Computed values

Sb2S3 (space group C2/m) (-1.5% biaxial strain in the (001) plane) was studied in MACE-MPA-0+D3(BJ) (machine-learned potential), where its energy relative to the unstrained cell equals 2.115 meV/atom and its mean in-plane stress, positive in tension equals -0.955 GPa.
Within PBE, Fe2S3 (space group R-3c, No. 167) (uniaxial [0001] strain of -3%) is found to have an energy relative to the unstrained cell of 5.544 meV/atom and a uniaxial stress, positive in tension of -4.594 GPa.
Within r2SCAN, CaCdGeP2 (space group P63mc, No. 186) (uniaxial [11-20] strain of +1%) is found to have an energy relative to the unstrained cell of 0.607 meV/atom and a uniaxial stress, positive in tension of 0.833 GPa.
RbLaF4 (space group R-3m) (+1.6% biaxial strain in the (0001) plane) was studied in optB88-vdW, where its energy relative to the unstrained cell equals 3.230 meV/atom and its mean in-plane stress, positive in tension equals 1.641 GPa.
Within PBE, InGaPAs (space group Pmm2, No. 25) (uniaxial ε_[010] = +2.4%, ε⊥ = 0) is found to have an energy relative to the unstrained cell of 4.477 meV/atom and a uniaxial stress, positive in tension of 2.447 GPa.
AlTaO4 (space group Cmmm, No. 65) ((100) biaxial strain, ε∥ = +2%, ε⊥ = 0) was studied in PET-OMAD-S (machine-learned potential), where its energy relative to the unstrained cell equals 14.60 meV/atom and its mean in-plane stress, positive in tension equals 10.78 GPa.
Ga2PAs (space group Cm, No. 8) (ε_biax = +4.5% in the (001) plane) was studied in GFN1-xTB (tight binding), where its energy relative to the unstrained cell equals 29.50 meV/atom and its mean in-plane stress, positive in tension equals 4.327 GPa.
Sc4InN5 (space group R-3m, No. 166) (ε_biax = -0.8% in the (0001) plane) was studied in PBE, where its energy relative to the unstrained cell equals 2.267 meV/atom and its mean in-plane stress, positive in tension equals -3.681 GPa.
MoV3O8 (space group C2/m, No. 12) (ε_biax = -0.75% in the (001) plane) was studied in PBEsol (remark: doubtful), where its energy relative to the unstrained cell equals 0.937 meV/atom and its mean in-plane stress, positive in tension equals -1.770 GPa.
ε-Ti2N (uniaxial [100] strain of -3%) was studied in MACE-MPA-0 (machine-learned potential), where its energy relative to the unstrained cell equals 8.007 meV/atom and its uniaxial stress, positive in tension equals -6.954 GPa.
Within PET-OMat-S (machine-learned potential), Ti2TaNi2Al11 (space group P4mm) (+3% biaxial strain in the (100) plane, other dimensions held) is found to have an energy relative to the unstrained cell of 20.74 meV/atom and a mean in-plane stress, positive in tension of 6.810 GPa.
TiO2 (space group Fd-3m, No. 227) (uniaxial ε_[001] = -2.4%, ε⊥ = 0) was studied in PET-MAD-S 1.6 (machine-learned potential), where its energy relative to the unstrained cell equals 4.527 meV/atom and its uniaxial stress, positive in tension equals -2.513 GPa.
LiAg2 (space group P-62m, No. 189) (uniaxial ε_[1-100] = -3.6%, ε⊥ = 0) was studied in PBE, where its energy relative to the unstrained cell equals 6.823 meV/atom and its uniaxial stress, positive in tension equals -3.274 GPa.
Within PBE, PbSi5N8 (space group R-3m, No. 166) (ε_biax = +1.5% in the (0001) plane) (remark: doubtful) is found to have an energy relative to the unstrained cell of 7.321 meV/atom.
Within rigid-ion Morse (force field), Al2O3 (space group R3m, No. 160) (uniaxial [0001] strain of +0.8%) is found to have an energy relative to the unstrained cell of 0.506 meV/atom and a uniaxial stress, positive in tension of 2.401 GPa.
Within PBE, Cd3STe2 (space group I-4m2, No. 119) (ε_biax = +2% in the (100) plane) is found to have an energy relative to the unstrained cell of 5.079 meV/atom and a mean in-plane stress, positive in tension of 1.330 GPa.
Within GFN1-xTB (tight binding), Al6P5As (space group P3m1) (-1% biaxial strain in the (0001) plane) is found to have an energy relative to the unstrained cell of 2.049 meV/atom and a mean in-plane stress, positive in tension of -1.573 GPa.
demicheleite-(I) (BiSI) (space group Pnma) (-4.5% uniaxial strain along [100], other dimensions held) was studied in PET-OMAD-S+D3(BJ) (machine-learned potential), where its energy relative to the unstrained cell equals 10.89 meV/atom and its uniaxial stress, positive in tension equals -3.122 GPa.
Within PBE+D3(BJ), WMo3S7Te (space group P3m1, No. 156) (ε_biax = +2% in the (0001) plane) is found to have an energy relative to the unstrained cell of 11.15 meV/atom and a mean in-plane stress, positive in tension of 5.000 GPa.
Na2KS3 (space group Amm2, No. 38) (uniaxial [100] strain of +1.5%) was studied in PET-OMAD-S (machine-learned potential), where its energy relative to the unstrained cell equals 0.504 meV/atom and its uniaxial stress, positive in tension equals 0.426 GPa.
hexagonal-diamond Ge (+2.4% [11-20]/[0001] shear strain) was studied in PET-MAD-S 1.6 (machine-learned potential), where its energy relative to the unstrained cell equals 1.340 meV/atom and its shear stress equals 0.769 GPa.
Within PET-OMat-S (machine-learned potential), MoWN2 (space group P-6m2, No. 187) (ε_biax = -1% in the (0001) plane) is found to have an energy relative to the unstrained cell of 3.701 meV/atom and a mean in-plane stress, positive in tension of -5.945 GPa.
Within Stillinger-Weber (force field), CdZnHg2Te4 (space group P-42m, No. 111) (uniaxial [001] strain of +3%) is found to have an energy relative to the unstrained cell of 3.283 meV/atom and a uniaxial stress, positive in tension of 1.101 GPa.
Within revPBE+D3(BJ), 2H-AlP (ε_biax = -1% in the (0001) plane) is found to have an energy relative to the unstrained cell of 2.552 meV/atom and a mean in-plane stress, positive in tension of -2.038 GPa.
Within PET-OMat-S (machine-learned potential), PbSnSeTe (space group P4/mmm, No. 123) (uniaxial [110] strain of +1%) is found to have an energy relative to the unstrained cell of 0.951 meV/atom and a uniaxial stress, positive in tension of 0.943 GPa.
Within PBE, monoclinic TiO (space group C2/m) (-3% biaxial strain in the (001) plane, other dimensions held) is found to have an energy relative to the unstrained cell of 33.23 meV/atom and a mean in-plane stress, positive in tension of -17.53 GPa.
Within r2SCAN, Li2SiO3 (space group Cmc21, No. 36) ((001) biaxial strain, ε∥ = -3.6%, ε⊥ = 0) (remark: doubtful: two programs disagree under PBEsol) is found to have an energy relative to the unstrained cell of 20.26 meV/atom.
Within r2SCAN, YInN2 (space group P4/nmm, No. 129) (ε_biax = +1.5% in the (001) plane) is found to have an energy relative to the unstrained cell of 5.165 meV/atom and a mean in-plane stress, positive in tension of 3.851 GPa.
Within PET-MAD-S 1.6+D3(BJ) (machine-learned potential), Cs2PbCdCl6 (space group P4/mmm, No. 123) (ε_biax = +1% in the (001) plane) is found to have an energy relative to the unstrained cell of 1.250 meV/atom and a mean in-plane stress, positive in tension of 0.601 GPa.
ZrWO5 (space group Pm) (-3% biaxial strain in the (100) plane) was studied in PET-MAD-S 1.6 (machine-learned potential), where its energy relative to the unstrained cell equals 18.79 meV/atom and its mean in-plane stress, positive in tension equals -7.238 GPa.
8H-ZnS (ε_biax = +2% in the (0001) plane) was studied in Stillinger-Weber (force field), where its energy relative to the unstrained cell equals 4.566 meV/atom and its mean in-plane stress, positive in tension equals 1.884 GPa.
Within Tersoff (force field), SiGe (space group Cm, No. 8) (ε_biax = +1% in the (001) plane) is found to have an energy relative to the unstrained cell of 2.499 meV/atom and a mean in-plane stress, positive in tension of 1.849 GPa.